[HSE06 on r2SCAN geometries] InGaZnO4 with an amorphous structure, Ga atom (bonded to 4 O; 3.03 Å from the defect) at interstitial H (charge -1; as H on metal; nearest metals In at 1.8 Å, In at 2.0 Å, Ga at 3.0 Å, Ga at 3.0 Å and In at 3.1 Å) (remark: such values missed their lab check; a learned potential made the glass; usually not the lowest form at this charge; includes a lasting rearrangement of the glass): ⁷¹Ga quadrupole coupling constant (C_Q) = 16.8 MHz
[RPBE] Zr monomer on Co(0001) (remark: the same calculation in r2SCAN+rVV10 missed its lab check on barriers): lowest hopping diffusion barrier = 0.190 eV
[ωB97X-D3(BJ)] gaseous MoHF, name: fluorohydridomolybdenum: net Hirshfeld charge on the Mo atom = 0.47 e, net Hirshfeld charge on the H atom = -0.17 e, net Hirshfeld charge on the F atom = -0.30 e, spin population (Hirshfeld) of the molybdenum atom = 3.88, spin population (Hirshfeld) of the hydrogen atom = 0.02, spin population (Hirshfeld) of the fluorine atom = 0.11
[transition-state theory on r2SCAN+rVV10] hydroxylated monoclinic HfO2(001), with 7.6 bridging OH per nm², reaction O-H* + InMe3 → O-InMe2* + CH4 (first ligand exchange), cell area 1.06 nm² (remark: this method missed its lab check on barriers): log10(k/s⁻¹) from the adsorbed state at 100 °C = 7.9, log10(k/s⁻¹) from the adsorbed state at 200 °C = 9.0, log10(k/s⁻¹) from the adsorbed state at 300 °C = 9.7, log10(k/s⁻¹) from the adsorbed state at 400 °C = 10.2